| Compound | Space group | Method | Unit cell dimension a [angstrom] | Unit-cell parameter c [angstrom] | Volumetric mass density [g/cm^3] | Average nearest-neighbour interatomic distance [angstrom] |
|---|---|---|---|---|---|---|
| CuGePS | R3m | DFT (r2SCAN) | 3.747 | 18.46 | 4.420 | 2.215 |